crystal  symmetry  system  functional  calculated Eg [eV]  expt.
rubidium barium chloride RbBaCl3  P4/mbm, no. 127  -  PBE0  6.57  -
strontium calcium titanium oxide SrCaTiO4  Cmcm, no. 63  -  DD-r²SCANH  4.07  -
β-acetonitrile (C2H3N)  Cmc2_1, no. 36  at 3 GPa  GW (G₀W₀@PBEsol)  9.50  -
Zr-Fe-Ga compound ZrFeGa5  P4/mmm, no. 123  -  WC  0.00  -
HgAlGaSe2Te2  C2  -  GW (G₀W₀@r²SCAN)  2.08  -
B-Nb2O5  C2/c  -  evGW0@r²SCAN  4.19  Nb2O5 (amorphous): band gap = 3.4 eV
OsTlBr6  R-3m  -0.75% uniaxial strain along [11-20]  HSE  1.42  -
La-Zr-Pd compound LaZrPd6  P4/mmm, no. 123  +1.5% [100] uniaxial strain, lateral dimensions fixed  r²SCAN-L  0.00  -
Lu3CuSiSe7  P6_3, no. 173  constrained to the La3CuSiSe7 lattice  r²SCAN  2.17  -
PbCdSn2SeS3  Cm, no. 8  -  HSE12s  0.71  -
Li2InGaSe2Te2  Aem2, no. 39  -  HSE  1.65  -
V-Pt compound VPt3  P6_3/mmc, no. 194  ferromagnetic (0001) sheets with alternating magnetization  PBEsol+SOC  0.00  -